DFT results

Formula	Space group	Case	Functional	Remark	Result	measured
Ag1 Al4 Pt3 Sr2	P-4m2, no. 115	neutral Al vacancy (V(Al)) (site 2 of 3), 30-atom cell, chemical potentials of the pure elements	DFT (PBEsol)	-	E_form 2.15 eV	-
Ge1 Os1 Sc1	P-62m, no. 189	(10-10) surface plane, film thickness 6.0 Å	r²SCAN+SOC	-	electronic DOS in a window of about ±0.2 eV centered on the Fermi energy 0.787 states/eV per atom	-
B1 Nb1	I4_1/amd, no. 141	-	PBEsol+DMFT	-	maximum PM-phase persistent d-shell moment 0.082 Bohr magnetons; largest equal-time local magnetic moment of any d shell 1.682 Bohr magnetons; quasiparticle mass enhancement 1.069	-
AgAuCu4Ga2Te8	Imm2	-	DFT (r2SCAN)	-	density ρ 6.510 g cm⁻³; average nearest-neighbor distance 2.564 angstrom; lattice parameter along the a axis 8.515 angstrom; b 8.595 angstrom; cell length c 11.98 angstrom; mean interatomic distance between gold and its 4 nearest neighbouring atoms 2.687 angstrom	-
stannite-type Cu2HgSiTe4	-	Sn substitutional on Te (Sn(Te)), substitution level 1/16	DFT (PBEsol)	-	ΔE_sub 1.21 eV	-
L21 NdCu2In	-	(110) surface plane, film thickness 4.7 Å	PET-OMat-S (machine-learned potential)	-	E_surf 0.93 J/m2	-
W	Pm-3n	(311) surface, 5.1 Å film	hybrid DFT (HSE06)	-	calculated Eg 0.00 eV	bulk W (β, Pm-3n): band gap = 0 eV (a metal, no gap)
Al2 B2 Ni1	P4/mbm, no. 127	-	PET-OMat-S (machine-learned potential)	-	cell volume per atom 9.7 Å^3/atom	-
Ge3SSe5	P31m	-	r²SCAN+rVV10	doubtful: the gap is so narrow that the bands may be crossed or inverted	calculated Eg 0.13 eV	-
Fe4 Ge1	I4/m, no. 87	(110) surface plane, film thickness 13.1 Å	DFT (PBEsol)	-	work function 4.42 eV	-
Cr4 K1 O8	I4/m, no. 87	Fe substitutional on Cr (Fe(Cr)), doped with 25% iron	hybrid DFT (HSE06)	-	electronic DOS in a window of about ±0.4 eV centered on the Fermi energy 0.004 states/eV per atom	-
MgNiO3	Pnma	(001) surface, 9.7 Å film	DFT-LDA	-	electronic DOS in a window of about ±0.2 eV centered on the Fermi energy 0.406 states/eV per atom	-
Re1 S5 Se1 Ta2	Cm, no. 8	-	r²SCAN+D3(BJ)	-	electronic DOS in a window of about ±0.4 eV centered on the Fermi energy 0.384 states/eV per atom	-
perovskite MnTiO3	-	(100) surface plane, film thickness 10.6 Å	hybrid DFT (HSE06)	not the ground state	magnetization M 1.00 μB per atom	-
Co4 Ni1 Pt5	P4/mmm, no. 123	Mn substitutional on Co (Mn(Co)) (site 2 of 2), doped with 25% manganese	HISS	-	electronic DOS in a window of about ±0.4 eV centered on the Fermi energy 0.317 states/eV per atom; spin polarisation near the Fermi level -34.03 %; total spin magnetic moment of the cell 13.9 Bohr magnetons; maximum local spin moment 4.393 Bohr magnetons	-
Au2 Ba1 S2 Se2 Sn1	C2, no. 5	-	DFT (r2SCAN)	-	heat of formation -0.86 eV/atom	-
delafossite PdCoO2	-	Pt substitutional on Pd (Pt(Pd)), doped with 25% platinum	AM05	-	electronic DOS in a window of about ±0.4 eV centered on the Fermi energy 0.306 states/eV per atom	-
In8 Mg4 Sr1	C2/m, no. 12	neutral interstitial Mg (Mg(i)), 26-atom cell, chemical potentials of the pure elements	hybrid DFT (HSE06)	doubtful: it includes the strain energy of another functional's geometry	E_form 0.99 eV	-
La2CoPdC	P4/mmm	Zn substituting for Pd, 1 in 6	hybrid DFT (HSE06)	-	ΔE_sub 1.08 eV	-
chalcopyrite AgInTe2	-	Cd substitutional on In (Cd(In)), substitution level 1/8	DFT (r2SCAN)	doubtful	ΔE_sub 0.48 eV	-
Ba2 Bi1 O6 Os1	R-3, no. 148	S substitutional on O (S(O)), substitution level 1/18	DFT (PBEsol)	not the ground state	maximum local spin moment 1.496 Bohr magnetons	-
Ag1 Ca1 S3 Y1	P2_1/m, no. 11	(010) surface plane, film thickness 7.8 Å	DFT (r2SCAN)	-	calculated Eg 2.26 eV	-
CaMgLaAg	P4mm	(110) surface, 8.0 Å film	DFT (PBEsol)	-	E_surf 0.80 J/m2	-
Ag1 Ni2 Si1	-	(110) slab, ~8 Å thick, indexed on the ordered crystal's axes	DFT (r2SCAN)	-	electronic DOS in a window of about ±0.2 eV centered on the Fermi energy 0.460 states/eV per atom	-